## monoclinic Ca2Zn3CdGa2Al2 in C2
LDA results
remark: doubtful: it includes the strain energy of another functional's geometry
excess enthalpy over a mechanical mixture of Imm2 CaZn2GaAl and Imm2 CaCd2GaAl: 16.09 meV atom⁻¹